DFT results

AM05 gives Cd4Hg2STe5 (space group P3m1) an E_form of -0.32 eV atom⁻¹.